SrSn2Te3 (No. 164), (11-20) facet, 11.3 Å slab / HSE06 hybrid DFT / average nearest-neighbour interatomic distance 3.092 Å / vertical distance between the film's topmost and bottommost nuclei 9.179 Å / shortest interatomic contact 2.991 Å
IrRhGe4 (No. 141), (110) facet, 8.3 Å slab / r2SCAN meta-GGA / average nearest-neighbour interatomic distance 2.501 Å / vertical distance between the film's topmost and bottommost nuclei 6.303 Å / shortest interatomic contact 2.479 Å
RaGa2Br6 (No. 146), 2D slab, 2 monolayers / r2SCAN+D3(BJ) / average nearest-neighbour interatomic distance 2.499 Å / thickness between the outermost atoms 11.69 Å / average layer spacing d_avg 7.456 Å
HfSb2 (No. 58), (010) facet, 3.7 Å slab / r2SCAN meta-GGA / average nearest-neighbour interatomic distance 2.858 Å / vertical distance between the film's topmost and bottommost nuclei 2.941 Å / shortest interatomic contact 2.766 Å
IrRh2In4 (No. 166), (10-11) facet, 3.8 Å slab / r2SCAN meta-GGA / average nearest-neighbour interatomic distance 2.585 Å / vertical distance between the film's topmost and bottommost nuclei 3.133 Å / shortest interatomic contact 2.530 Å
FePd2Zn, slab cut parallel to the (110) plane, t ≈ 8 Å, outermost Zn atoms replaced with Ga / DFT (PBEsol) / average nearest-neighbour interatomic distance 2.539 Å / thickness between the outermost atoms 6.270 Å / distance from a substituted site to the nearest host atom in the film 2.565 Å
NbMnFeAl (No. 216), (110) facet, 6.2 Å slab / DFT (PBEsol) / average nearest-neighbour interatomic distance 2.487 Å / vertical distance between the film's topmost and bottommost nuclei 4.380 Å / shortest interatomic contact 2.420 Å
Ba4Rh2AuZn (No. 187), (11-20) facet, 9.0 Å slab / r2SCAN meta-GGA / average nearest-neighbour interatomic distance 2.803 Å / vertical distance between the film's topmost and bottommost nuclei 7.138 Å / shortest interatomic contact 2.429 Å
HfNbNiSi2 (C2/m), (010) surface, 5.7 Å film / r2SCAN meta-GGA / average nearest-neighbour interatomic distance 2.419 Å / vertical distance between the film's topmost and bottommost nuclei 4.276 Å / shortest interatomic contact 2.160 Å
TiV2Ir (F-43m), (110) surface, 4.3 Å film / r2SCAN meta-GGA / average nearest-neighbour interatomic distance 2.461 Å / vertical distance between the film's topmost and bottommost nuclei 2.411 Å / shortest interatomic contact 2.409 Å
Sr2CaAu (No. 62), (010) facet, 10.3 Å slab / r2SCAN meta-GGA / average nearest-neighbour interatomic distance 3.106 Å / vertical distance between the film's topmost and bottommost nuclei 8.773 Å / shortest interatomic contact 3.027 Å
AgAlS2 (No. 33), (100) facet, 9.9 Å slab / HSE06 hybrid DFT / average nearest-neighbour interatomic distance 2.277 Å / vertical distance between the film's topmost and bottommost nuclei 8.395 Å / shortest interatomic contact 2.168 Å
Ti5TaN6 (No. 12), (010) facet, 13.5 Å slab / r2SCAN meta-GGA / average nearest-neighbour interatomic distance 2.067 Å / vertical distance between the film's topmost and bottommost nuclei 11.99 Å / shortest interatomic contact 1.986 Å
RuCo4Si5 (P4/mmm), (101) surface, 11.1 Å film / DFT (PBEsol) / average nearest-neighbour interatomic distance 2.311 Å / vertical distance between the film's topmost and bottommost nuclei 10.71 Å / shortest interatomic contact 2.236 Å
CsZnInCl6 (No. 149), (11-20) facet, 9.7 Å slab / HSE06 hybrid DFT / average nearest-neighbour interatomic distance 2.479 Å / vertical distance between the film's topmost and bottommost nuclei 10.00 Å / shortest interatomic contact 2.172 Å
Ti2CrAg (No. 123), (110) facet, 4.3 Å slab / r2SCAN meta-GGA / average nearest-neighbour interatomic distance 2.477 Å / vertical distance between the film's topmost and bottommost nuclei 2.110 Å / shortest interatomic contact 2.364 Å
NbSn2 (No. 139), (100) facet, 5.4 Å slab / r2SCAN meta-GGA / average nearest-neighbour interatomic distance 2.867 Å / vertical distance between the film's topmost and bottommost nuclei 3.944 Å / shortest interatomic contact 2.595 Å
Sc3RuPd2 (P4/mmm), (110) surface, 9.1 Å film / r2SCAN meta-GGA / average nearest-neighbour interatomic distance 2.719 Å / vertical distance between the film's topmost and bottommost nuclei 6.978 Å / shortest interatomic contact 2.628 Å
Au3SbBi2, slab cut parallel to the (100) plane, ~14 Å thick ({11-20} of the parent hexagonal lattice), outermost Bi replaced by As / DFT (PBEsol) / average nearest-neighbour interatomic distance 2.734 Å / thickness between the outermost atoms 10.76 Å / distance from a substituted site to the nearest host atom in the film 2.580 Å
Nb2Fe (No. 140), (100) facet, 9.0 Å slab / r2SCAN meta-GGA / average nearest-neighbour interatomic distance 2.533 Å / vertical distance between the film's topmost and bottommost nuclei 7.677 Å / shortest interatomic contact 2.471 Å
Cr3Co (Cmcm), (001) surface, 4.0 Å film / DFT (PBEsol) (remark: doubtful) / average nearest-neighbour interatomic distance 2.299 Å / vertical distance between the film's topmost and bottommost nuclei 1.927 Å / shortest interatomic contact 2.289 Å
Hf2ZrNbN4 (No. 187), (11-20) facet, 4.6 Å slab / r2SCAN meta-GGA / average nearest-neighbour interatomic distance 2.078 Å / vertical distance between the film's topmost and bottommost nuclei 3.073 Å / shortest interatomic contact 2.000 Å
ZrNbN (No. 129), (100) facet, 4.9 Å slab / r2SCAN meta-GGA / average nearest-neighbour interatomic distance 2.121 Å / vertical distance between the film's topmost and bottommost nuclei 3.272 Å / shortest interatomic contact 2.007 Å
Zr4FeGa (No. 124), (110) facet, 4.6 Å slab / r2SCAN meta-GGA / average nearest-neighbour interatomic distance 2.638 Å / vertical distance between the film's topmost and bottommost nuclei 3.679 Å / shortest interatomic contact 2.474 Å